Calculated properties

formula, symmetry, case, theory, net magnetic moment [μB/atom]
CrSn2, P6_222, (0001) plane strained biaxially by +1.5%, r²SCAN, 1.30
Ru3Ni2Co2, C2/m, -, PBEsol, 0.41